Cd₂ZnSe₂Te [No. 156]
functional: Stillinger-Weber (force field)
C44: 26.56 GPa
Poisson's ratio (Voigt–Reuss–Hill average): 0.279
longitudinal wave speed c_L in a polycrystal: 4.004 km s⁻¹
polycrystalline transverse sound velocity: 2.216 km s⁻¹
Debye temperature (elastic): 242.2 K

La₄SnAsTe₂ [No. 10]
functional: r²SCAN+rVV10
formation energy: -1.66 eV/atom

Au₃Ag₇ [No. 12]
functional: EAM (force field)
volume per atom: 16.8 Å³ per atom

As₅P, isolated sheet, +1.5% biaxial strain in its plane
functional: MACE-MPA-0 (machine-learned potential)
lowest zone-centre optic mode frequency (negative when imaginary): 23.43 cm^-1

SnS₂ [No. 187]
functional: HLE16
median optical transition energy: 5.185 eV

MgIr₂Sn₂ [No. 59]
functional: SevenNet-l3i5 (machine-learned potential)
Debye temperature (elastic): 209.9 K

WAs₂ [No. 12], +1.6% biaxial strain in the (001) plane
functional: PBEsol
D(E) averaged from about 0.2 eV below to about 0.2 eV above E_F: 0.421 states/eV per atom
energy relative to the unstrained structure: 7.492 meV per atom
average in-plane stress (σ_xx + σ_yy)/2 (tensile > 0): 4.421 GPa

HfRhP [No. 62], +3% biaxial strain in the (001) plane, other dimensions held
functional: PBEsol
remark: doubtful
D(E) averaged from about 0.4 eV below to about 0.4 eV above E_F: 0.250 states/eV per atom

La₆GeTe₃S₂ [No. 12], +2.4% uniaxial strain along [010]
functional: PET-OMat-S (machine-learned potential)
energy relative to the unstrained structure: 2.945 meV per atom
axial stress under uniaxial loading (tensile positive): 1.302 GPa

Sr2NCl [R-3m], on the lattice of Ca2NCl
functional: r²SCAN
lowest zone-centre optic mode frequency (negative when imaginary): 144.2 cm^-1

CsY₂H₇ [No. 65]
functional: SevenNet-l3i5 (machine-learned potential)
volume per atom: 16.7 Å³ per atom

KRbLa₂O₄ [No. 187]
functional: MACE-MPA-0 (machine-learned potential)
formation energy: -2.77 eV/atom